Simulation summary

Crystal; Symmetry; System; Method; Result
MnRuP4; P2/m; -; r2SCAN; total magnetic moment per atom 0.2 Bohr magnetons per atom
SnNiSb2; P3m1, No. 156; -; MACE-MPA-0 (machine-learned potential); bulk modulus B_0 51 GPa
RuFeSi4; P4/mmm, No. 123; m/n superlattice, m = 1, n = 1; PET-OMat-S (machine-learned potential); "isotropic shear modulus μ (Hill approximation) 94.73 GPa; VRH Young's modulus 239.1 GPa; C11 275.5 GPa; C12 94.56 GPa; C13 93.37 GPa; C33 417.8 GPa"
Cd2HgSe2Te; Imm2; -; GW (G₀W₀@HSE06); calculated band-gap energy 0.8 eV
Mo2SiP; P21/c, No. 14; m/n superlattice, m = 2, n = 2; PET-OMAD-S (machine-learned potential); formation energy per atom -0.5 eV atom⁻¹
Ag2CaSrAsP; P3m1, No. 156; m/n superlattice, m = 1, n = 1; RPA@r²SCAN; formation energy per atom -0.8 eV atom⁻¹
Pt2B; P4/mmm, No. 123; -; HSE12s; calculated band-gap energy 0.0 eV
NaLiTa2O6; R3; 1 + 1 superlattice; WC; electron band mass 0.86 mₑ